First-principles data

r²SCAN predicts that orthorhombic As3 S1 Sc4 (Cmmm) (+1% biaxial strain in the (001) plane) has an electronic DOS in a window of about ±0.2 eV centered on the Fermi energy of 0.236 states/eV per atom, a strain energy E_s of 2.450 meV atom⁻¹ and a mean in-plane stress σ_∥ (positive = tensile) of 1.927 GPa.